Calculated properties

Q: What does HSE06 on r2SCAN geometries give for the 90 O atoms in amorphous multicomponent oxide with In, Ga and Zn cations in a mole ratio of 2:1:3 (defect-free, melt-quenched sample 1) (remark: such values missed their lab check; a learned potential made the glass)?
A: The mean size of the quadrupole coupling C_Q of ¹⁷O (over all) is 3.01 MHz, the mean size of the quadrupole coupling C_Q of ¹⁷O (over the 21 bonded to 3 metals) is 4.46 MHz and the mean size of the quadrupole coupling C_Q of ¹⁷O (over the 68 bonded to 4 metals) is 2.60 MHz.

Task: estimate the r2SCAN result for the 96 O atoms in amorphous form of InGaZnO4 (defect-free, melt-quenched sample 6) (remark: such values missed their lab check; a learned potential made the glass).
Answer: mean size of the quadrupole coupling C_Q of ¹⁷O (over all) 3.27 MHz, mean size of the quadrupole coupling C_Q of ¹⁷O (over the 34 bonded to 3 metals) 4.63 MHz, mean size of the quadrupole coupling C_Q of ¹⁷O (over the 59 bonded to 4 metals) 2.57 MHz and mean size of the quadrupole coupling C_Q of ¹⁷O (over the 3 bonded to 5 metals) 1.75 MHz

Task: estimate the LAK on r2SCAN geometries result for the 96 O atoms in amorphous multicomponent oxide with In, Ga and Zn cations in a mole ratio of 1:3:2 (defect-free, melt-quenched sample 5) (remark: such values missed their lab check; a learned potential made the glass).
Answer: mean size of the quadrupole coupling C_Q of ¹⁷O (over all) 3.88 MHz, mean size of the quadrupole coupling C_Q of ¹⁷O (over the 65 bonded to 3 metals) 4.59 MHz and mean size of the quadrupole coupling C_Q of ¹⁷O (over the 30 bonded to 4 metals) 2.32 MHz

Task: estimate the LAK on r2SCAN geometries result for an amorphous multicomponent oxide with In, Ga and Zn cations in a mole ratio of 1:1:4 (pristine structure) (remark: such values missed their lab check; a learned potential made the glass).
Answer: mean size of the quadrupole coupling C_Q of ¹⁷O (mean over 4 quenched samples) 2.89 MHz, mean size of the quadrupole coupling C_Q of ¹⁷O (lowest of 4 quenched samples) 2.82 MHz, mean size of the quadrupole coupling C_Q of ¹⁷O (highest of 4 quenched samples) 2.93 MHz, scatter (1σ) of the mean size of the quadrupole coupling C_Q of ¹⁷O (over 4 quenched samples) 0.05 MHz, mean size of the quadrupole coupling C_Q of ⁶⁷Zn (mean over 4 quenched samples) 20.1 MHz and mean size of the quadrupole coupling C_Q of ⁶⁷Zn (lowest of 4 quenched samples) 18.6 MHz

Task: estimate the LAK on r2SCAN geometries result for the 81 O atoms in a-InZnO (In:Zn = 1:3) (defect-free, melt-quenched sample 3) (remark: such values missed their lab check; a learned potential made the glass).
Answer: mean size of the quadrupole coupling C_Q of ¹⁷O (over all) 2.21 MHz, mean size of the quadrupole coupling C_Q of ¹⁷O (over the 4 bonded to 3 metals) 3.38 MHz, mean size of the quadrupole coupling C_Q of ¹⁷O (over the 74 bonded to 4 metals) 2.14 MHz and mean size of the quadrupole coupling C_Q of ¹⁷O (over the 3 bonded to 5 metals) 2.26 MHz

Task: estimate the HSE06 on r2SCAN geometries result for the 108 O atoms in a-InGaO (In:Ga = 1:1) (defect-free, melt-quenched sample 4) (remark: such values missed their lab check; a learned potential made the glass).
Answer: mean size of the quadrupole coupling C_Q of ¹⁷O (over all) 4.62 MHz, mean size of the quadrupole coupling C_Q of ¹⁷O (over the 75 bonded to 3 metals) 5.34 MHz and mean size of the quadrupole coupling C_Q of ¹⁷O (over the 31 bonded to 4 metals) 2.78 MHz

Q: What does HSE06 on r2SCAN geometries give for the 96 O atoms in amorphous multicomponent oxide with In, Ga and Zn cations in a mole ratio of 3:1:2 (defect-free, melt-quenched sample 2) (remark: such values missed their lab check; a learned potential made the glass)?
A: The mean size of the quadrupole coupling C_Q of ¹⁷O (over all) is 3.36 MHz, the mean size of the quadrupole coupling C_Q of ¹⁷O (over the 32 bonded to 3 metals) is 4.75 MHz and the mean size of the quadrupole coupling C_Q of ¹⁷O (over the 64 bonded to 4 metals) is 2.66 MHz.

Task: estimate the HSE06 on r2SCAN geometries result for the 105 O atoms in amorphous multicomponent oxide with In, Ga and Zn cations in a mole ratio of 10:1:1 (defect-free, melt-quenched sample 2) (remark: such values missed their lab check; a learned potential made the glass).
Answer: mean size of the quadrupole coupling C_Q of ¹⁷O (over all) 3.24 MHz, mean size of the quadrupole coupling C_Q of ¹⁷O (over the 36 bonded to 3 metals) 4.83 MHz and mean size of the quadrupole coupling C_Q of ¹⁷O (over the 69 bonded to 4 metals) 2.41 MHz